First-principles data

compound & case & functional & smallest bond length d(O–Mg) [Å] & max. O-Mg bond distance [Å] & O–Hf(ads) bond length [Å] \\
\hline
bare MgO(100) & surface O atom (bonded to 4 Mg, and to Hf of the adsorbate; 0.4 Å above the adsorbate-free surface's top heavy atom) beside intact adsorbed Hf(NEtMe)4, coverage 0.71 per nm² & r2SCAN+rVV10 & 2.15 & 2.23 & 2.24 \\